First-principles data

transition-state theory on ωB97M-V//r2SCAN+rVV10 gives tricarbonyl(trimethylenemethane)ruthenium adsorbed on a full inhibitor layer of butanethiol (bound by BuSH + OH* → C4H9S* + H2O; 3.1 per nm²), less one molecule per cell, on amorphous Ta$_2$O$_5$ with 4.7 OH/nm² (10 Pa gas pressure, 1.27 nm² cell) (remark: not checked against measurements; one patch of a glass that a learned potential made; the slab has a lower form; with estimated vibrations) a base-10 logarithm of the equilibrium fractional coverage of the intact adsorbate at 250 °C, without reactions of -4.3. r²SCAN gives an O atom (bonded to 2 Ga and 1 Zn; 3.07 Å from the defect) at an O vacancy (charge 0; the missing O was bonded to 3 Ga; nearest metals Ga at 1.5 Å, Ga at 1.9 Å, Ga at 2.5 Å, Ga at 3.1 Å and Ga at 3.5 Å) in a-GaZnO (Ga:Zn = 5:1) (remark: not checked against measurements; a learned potential made the glass; with the core hole its sign may differ) an initial-state ΔBE(O 1s) vs. the O mean in the defect-free film of -0.06 eV and an initial-state chemical shift of the O 1s XPS binding energy from the same atom's defect-free value of 0.14 eV. ωB97X-D3(BJ) predicts that the gas-phase protonolysis TS for AlH(CH$_3$)$_2$ + CH$_3$OH → Al(CH$_3$O)(CH$_3$)$_2$ + H$_2$ (on the S = 0 spin surface) has an unsigned imaginary frequency ν$_i$ of 1215 cm-1, a length of the additional Al-H bond between the two reactants of 1.81 Å, a Mayer bond order for the additional inter-reactant Al-H bond of 0.20 and a sum of Hirshfeld atomic charges Σq over the fragment from reactant 1 of 0.00 e. PBE0-D3(BJ)//ωB97X-D3(BJ) gives the gas-phase ion-pair formation e⁻ + Ta(NMe2)5 → Ta(NMe2)4⁺ + NMe2⁻ + e⁻ (remark: not checked against measurements) a reaction threshold energy from thermochemistry at 0 K of 6.62 eV.